Compound, Case, Functional, Length of the newly formed Cl-Zn bond in the product [Å], Length of the newly formed S-O bond in the product [Å]
clean (101̄0)-oriented slab of wurtzite ZnO, "ligand transfer O* + SOCl2 → O-SOCl* + Cl*, which hands Cl to a top Zn atom (originally bonded to 3 O), 1.34 nm² cell", r²SCAN+rVV10, 2.27, 1.55